{"compound": "clean TiN(100)", "system": "butyltrihydroxysilane adsorbed, 1.16 nm² supercell", "method": "optB88-vdW//r²SCAN+rVV10", "remark": "not checked against measurements", "adsorption energy for molecular (undissociated) adsorption, negative if favorable [eV]": -1.92}
{"compound": "reaction Mo((CH3)3CN)2Cl2* + SiH3* → Mo((CH3)3CN)2Cl* + SiH3Cl* on Mo(110)", "method": "r²SCAN+rVV10//rev-vdW-DF2", "remark": "this method puts whole depositions too far uphill", "surface reaction energy ΔE, each adsorbate in its own cell [eV]": 0.85}